First-principles data

trisilylamine adsorbed on bare monoclinic HfO2(001), not dissociated, surface concentration 0.95E14 cm-2 / r²SCAN+rVV10 (remark: not checked against measurements; the surface is metastable, as it has a lower form; at best metastable, as a reacted form is lower in r2SCAN+rVV10; a bond of the surface opens) / ΔE_ads (negative means binding): -2.05 eV